Computed values

tetragonal Sr3Ti2O7(001) covered by monoclinic NbSb2(001) by r2SCAN+rVV10 (remark: this method failed a lab check: work of separation) => interfacial work of separation 1.19 J/m^2